Compound & Space group & System & Method & Remark & Result \\
\hline
BiPdTe & P213 & (210) surface & DFT (r2SCAN) & - & surface energy per unit area 0.55 J m-2 \\
Li6MgIn2 & Pnnm & - & DFT (r2SCAN) & - & transport spin polarization (negative if minority spins dominate) 0.00 %; minimum plasma frequency over all directions 3.99 eV; maximum plasma frequency over all directions 5.62 eV; bulk resistivity times mean free path, ρ$_{0λ}$ 16.1 10⁻¹⁶ Ω m²; minimum ρλ over the transport axes 12.5 10⁻¹⁶ Ω m²; ρ$_{0λ}$ along the worst transport axis 20.3 10⁻¹⁶ Ω m² \\
ordered CdTe$_{0.8}$Se$_{0.2}$ & I$\bar{4}$ & - & G0W0@r²SCAN (with r²SCAN's spin-orbit coupling added) & - & calculated direct QP gap (G₀W₀+SOC) 1.48 eV; calculated E$_{g}$,dir − E$_{g}$ (G0W0+SOC) 0.00 eV \\
Ag2 As1 Cu1 S4 & Pmn2$_{1}$ & - & DFT (r2SCAN) & - & enthalpy of formation -0.18 eV/atom \\
Hf2 Sc1 Sn1 & Cmcm & - & G0W0@r²SCAN & - & τ$_{e}$ at 2 eV (G₀W₀) 4.9 fs; G₀W₀ IMFP for 2 eV electrons 0.9 nm; G₀W₀ IMFP for 5 eV electrons 0.3 nm; G0W0 hole lifetime at 2 eV 4.0 fs; hot-hole inelastic mean free path λ$_{h}$ at 2 eV from one-shot GW 1.0 nm \\
Ag2MgSiTe4 & I-4 & - & phonons at Γ and the response to a field (r²SCAN+rVV10) & - & static dielectric constant ε$_{s}$ (AMSET input) 9.7; effective polar phonon frequency in energy units 24 meV \\
o-Zr$_{3}$N$_{4}$(101) surface & - & - & DFT (r2SCAN) & - & surface energy per unit area 1.71 J m-2 \\
La4GeTe3 & Cmmm & (010) surface & r²SCAN+rVV10 & - & surface energy per unit area 0.67 J m-2 \\
O2 Sb2 Se1(110) surface & I4/mmm & - & DFT (r2SCAN) & perhaps lowered by a distortion & surface energy per unit area 0.00 J m-2 \\
Ag1 Cu4 Zr1 & F$\bar{4}$3m & - & DFT (PBEsol) & - & shear modulus 72 GPa; Young's modulus E 187 GPa \\
Ag1 In3 P2 Se2(001) surface & P$\bar{4}$m2 & - & DFT (r2SCAN) & - & surface energy per unit area 0.22 J m-2 \\
Ge1 Ta1 Y1 & P4/nmm & - & DFT (PBEsol) & - & shear modulus 48 GPa; Young's modulus E 125 GPa \\
CuAsO4 & C2/c & - & DFT (r2SCAN) & - & magnetic moment 0.00 μ_B/atom \\
K2MgO2 & Ibam & - & Boltzmann equation in r²SCAN & - & off-diagonal share of the lattice thermal conductivity at 300 K from r2SCAN Boltzmann transport 14.00 %; κ$_{L}$ anisotropy (max/min) at 300 K from the r²SCAN phonon BTE 5.04; 300 K lattice thermal conductivity (LTC) in the lowest-κ direction from r2SCAN Boltzmann transport calculations 1.21 W/(m K); average frequency-normalised phonon linewidth at 300 K (Boltzmann transport, r2SCAN) 4.70 %; mean κ$_{lat}$ at T = 300 K obtained by solving the phonon Boltzmann equation with r2SCAN force constants 2.97 W/(m K); isotropically averaged lattice contribution to the thermal conductivity for a crystallite size of 20 nm at 300 K (DFT, r2SCAN) 2.37 W/(m K) \\
F6 Te1 & Pnma & - & DD-r²SCANH with spin-orbit coupling & - & calculated bandgap 11.41 eV \\
LaFe4Al8 & I4/mmm & - & DFT (r2SCAN) & - & magnetic moment 0.00 μ_B/atom \\
O4 Th1 Ti1 & I4$_{1}$/a & - & DFT (r2SCAN) & - & calculated bandgap 4.20 eV \\
CoRu3 & Pm-3m & - & DFT (r2SCAN) & - & magnetic moment 0.00 μ_B/atom \\
SnSb2Te4 & R-3m & - & DFT (r2SCAN) & - & magnetic moment 0.00 μ_B/atom \\
CrB-type ZrAl & Cmcm & - & r²SCAN+rVV10 & - & magnetic moment 0.00 μ_B/atom \\
Al1 O6 Sc1 Zn3(10$\bar{1}$1) surface & R3m & - & DFT (r2SCAN) & - & surface energy per unit area 1.23 J m-2 \\
As1 Sc3 Te2 & C2/m & - & r²SCAN, for the best-conducting or the mean polarisation & above a zero of ε1 at 1.39 eV that is too damped to count & lowest plasmon energy (best-conducting or mean polarization) 17.05 eV \\
Ga4 Ge2 Ru1 Y2 & I4/mmm & - & DFT (r2SCAN) & - & theoretical density 6.67 g/cm3; decomposition energy ΔE$_{d}$ (compound minus competing phases) 14 meV per atom; cohesive energy 4.37 eV/atom; DOS at E$_{F}$ 0.38 per eV per atom \\
γ-CuI & F$\bar{4}$3m & - & DD-r²SCANH with spin-orbit coupling & - & smallest vertical gap relative to the band gap E$_{g}$, both from DD-r2SCANH 0.00 eV \\